Crystal	Symmetry	System	Theory	Remark	Result
BN	F-43m	C on B's site next to Mg on B's site, charge -1, spin 1/2, about C1 symmetry, nucleus: B with 4 N at 1.50 to 1.58 Å, 2.36 Å from the atom with the most spin	DD-PBE0 on HSE06 geometries	this charge is never the stable one	isotropic ¹¹B hyperfine coupling constant 26.5 MHz; A$_{dip}$(¹¹B) (A∥ = A$_{iso}$ + 2A_dip) 2.07 MHz; e²qQ/h for ¹¹B -0.42 MHz; spin-up minus spin-down electron count in the atom's Voronoi cell 0.022 electrons
ordered Hf$_{0.5}$Zr$_{0.5}$O$_{2}$	No. 7	nearest-neighbor $\mathrm{Al_{Zr}}$–$\mathrm{Al_{Zr}}$ pair, polar orthorhombic phase, Hf and Zr in alternate (001) planes, charge -1, spin 1/2, about C1 symmetry, nucleus: O with 1 Al at 1.87 Å and 1 Hf at 2.21 Å, with the most spin	PBEsol on HSE06 geometries	this charge is never the stable one	¹⁷O A$_{iso}$ -29.0 MHz; ¹⁷O anisotropic hfi parameter (A∥ − a)/2 -93.9 MHz; C$_{Q}$(¹⁷O) -9.44 MHz; spin-up minus spin-down electron count in the atom's Voronoi cell 0.615 electrons
amorphous Ga-Zn oxide (Ga:Zn = 1:2)	-	O atom (neighbours Ga at 1.78 Å (which has 3 O), Zn at 1.94 Å (4 O), Zn at 2.05 Å (4 O); 2.56 Å from the defect) at an O vacancy (charge +2; the missing O was bonded to 1 Ga and 2 Zn; nearest metals Zn at 2.1 Å, Zn at 2.1 Å, Ga at 2.5 Å, Zn at 2.9 Å and Zn at 3.3 Å)	LAK with a full core hole on r²SCAN geometries	such values missed their lab check; a learned potential made the glass; includes a lasting rearrangement of the glass	O K-edge absorption onset shift relative to the same atom without the defect -0.78 eV; defect-induced shift of the same atom's O K-edge absorption centroid -0.37 eV
gas-phase dissociation GaCl2(NEtMe) → GaCl2 + NEtMe	-	-	CCSD(T)//ωB97X-D3(BJ)	not checked against measurements	bond dissociation energy at 0 K 3.32 eV
reaction Ru(chd)(CO)3* → Ru(chd)(CO)2* + CO* on Ru(10-15) precovered with 5.9 O per nm²	-	1.69 nm² cell, chd: 1,3-cyclohexadiene	r²SCAN+rVV10//rev-vdW-DF2	the same calculation in rev-vdW-DF2 missed its lab check on clean surfaces' barriers; the layer rearranges into a higher form than its reference, and a lower one may exist; the search may have missed a lower arrangement of the layer	saddle-point energy with respect to the gaseous reactant -2.93 eV
fluorinated monoclinic HfO$_{2}$(001) surface with 7.6 bridging F atoms per nm²	-	surface Hf atom (bonded to 4 O and 2 F, and to Cl of the adsorbate; 0.9 Å below the adsorbate-free surface's top heavy atom) beside reacted HCl (split into Cl (on Hf) and H (on O)), adsorption density 0.95 nm⁻²	r²SCAN ΔSCF on r²SCAN+rVV10 geometries	its lab check passed, but had no case like this; one of several forms of this termination; the surface is metastable, as it has a lower form; its calibration, in a metal, may not carry over; other products may be lower; less sure for a transition metal in a compound	Hf 4f7/2 BE (vs. E$_{vac}$ of the adsorbate-free surface, one-point calibration to experiment) 23.05 eV
bare monoclinic WO3(001)	-	etch step CF4(g) → CF3 (on 1 O) + F (on 1 W) (CF4 breaking its C-F bond), 1.08 nm² cell	rev-vdW-DF2//r²SCAN+rVV10	not checked against measurements	energy of adsorption before the reaction step (negative if bound) -0.25 eV; E(product) − E(separated reactants) -0.35 eV
H-abstraction step of adsorbed Mo((CH$_{3}$)$_{3}$CN)2(N(CH$_{3}$)$_{2}$)2 on Mo(110) at an B areal density of 24.0 nm⁻², yielding Mo((CH$_{3}$)$_{3}$CN)2(CH$_{3}$NCH$_{2}$)(N(CH$_{3}$)$_{2}$)* and H*	-	simulation cell of 1.75 nm² in the surface plane	rev-vdW-DF2	this method missed its lab check on clean surfaces' barriers; the search may have missed a lower arrangement of the layer	activation barrier relative to the adsorbed reactant 0.84 eV; saddle-point energy with respect to the gaseous reactant -3.44 eV